First-principles data

monoclinic K2La2SnS6 [C2/m] by r2SCAN+rVV10 shifted to the HSE06 gap => RI (λ = 589 nm, ⊥ ab plane) 2.19, index of refraction along a at a wavelength of 589 nm 2.47, RI at 589 nm (along b) 2.47
RbLiPdF6 [P312] by r2SCAN + SOC => spin splitting ΔEVB 49 meV, conduction-band spin splitting Δc 6 meV
cubic ZrCrRuAl [F-43m] by r2SCAN => site-projected magnetic moment of Zr -0.13 μB, site-projected magnetic moment of Cr 3.11 μB, site-projected magnetic moment of Al -0.06 μB
monoclinic C13H15N3S [Cc] by r2SCAN+rVV10 => avg. Bader charge (C) 0.06 e, avg. Bader charge (H) 0.05 e, avg. Bader charge (N) -0.54 e, avg. Bader charge (S) 0.06 e